DFT results

Q: What does GGA-PBEsol give for Sb substituting for S (next to 2 Pb and 4 Sn) in SnPbS2 in Pmmm (1 in 12)?
A: The unit cell dimension a is 4.121 Å, the unit-cell parameter b is 5.816 Å, the length of lattice vector c is 12.50 Å, the doped-site bond distance d$_{avg}$, averaged over the 6 nearest neighbours is 2.999 Å and the relative change in volume per atom is 1.645 %.

Q: What does HSE give for A15 V$_{3}$Pt?
A: The ΔH$_{f}$ is -0.53 eV atom⁻¹.

Task: estimate the GGA-PBEsol result for a neutral V$_{\mathrm{Ir}}$ center (site 2 of 4) in ZrTa$_{2}$Ir$_{9}$ in P4/mmm (cell size N$_{atoms}$ = 24).
Answer: average DOS within approximately ±0.4 eV of the Fermi level 0.615 states/eV per atom

Task: estimate the r²SCAN result for the (001) surface of BaNiSb in P213 (10.2 Å film).
Answer: surface energy σ 0.64 J m⁻²

Task: estimate the r²SCAN result for the (010) surface of ZrPtGe in Pnma (4.0 Å film).
Answer: surface energy σ 1.78 J m⁻²

Q: What does DFT-LDA give for N substituting for O (site 2 of 2) in WV2O6 in P42/mnm (8.33% N)?
A: The average DOS within approximately ±0.4 eV of the Fermi level is 0.574 states/eV per atom, the spin polarisation of the electronic states near the Fermi level is 55.38 %, the total magnetic moment per cell is 6.942 μ_B and the maximum site-projected spin moment is 1.587 μ_B.

Q: What does WC give for LaFe$_{2}$PN in Cmcm?
A: The average DOS within approximately ±0.4 eV of the Fermi level is 0.781 states/eV per atom.

Q: What does r²SCAN give for a neutral Ge$_{\mathrm{Ti}}$ center (14-fold site) in Ti$_{6}$IrGe$_{2}$ in P-62m (27 atoms per supercell, pure elements as reference)?
A: The defect formation enthalpy ΔH$_{f}$ is 0.56 eV.

Task: estimate the r²SCAN result for a neutral Mo interstitial in MoO2Cl2 in Cc (30-atom cell) (remark: doubtful: the result may have an error that comes from the set-up or the analysis).
Answer: maximum site-projected spin moment 1.918 μ_B

Q: What does PBEsol+SOC give for Ba2PrSbO6 in R-3?
A: The maximum site-projected spin moment is 1.759 μ_B and the maximum absolute site-resolved orbital moment m$_{orb}$ is 1.455 μ_B.

Q: What does GGA-PBEsol give for the (11-20) surface plane of Y$_{2}$ZnGa$_{3}$ in P3m1 (6.5 Å thick layer) (remark: doubtful)?
A: The average DOS within approximately ±0.2 eV of the Fermi level is 0.801 states/eV per atom.

Task: estimate the GGA-PBEsol result for TaRh$_{5}$Ga$_{4}$ in P4/mmm.
Answer: average DOS within approximately ±0.4 eV of the Fermi level 0.377 states/eV per atom

Task: estimate the r2SCAN+rVV10+SOC result for a Ge$_{\mathrm{Al}}$ center in L21 NbRu$_{2}$Al (1 of 8 replaced).
Answer: substitutional energy 1.17 eV

Task: estimate the r²SCAN result for the (110) surface of Pb5S3Se2 in I4/mmm (12.0 Å film).
Answer: ionisation energy 4.57 eV

Q: What does GGA-PBEsol give for Ta$_{11}$TiAl$_{3}$C$_{9}$ in Cm (two solute atoms near each other)?
A: The average DOS within approximately ±0.4 eV of the Fermi level is 0.274 states/eV per atom.

Q: What does HSE give for the (100) surface of MoCo3Ni4 in I4/mmm (3.5 Å film)?
A: The average DOS within approximately ±0.2 eV of the Fermi level is 0.209 states/eV per atom, the spin polarisation of the electronic states near the Fermi level is 49.57 % and the maximum site-projected spin moment is 2.330 μ_B.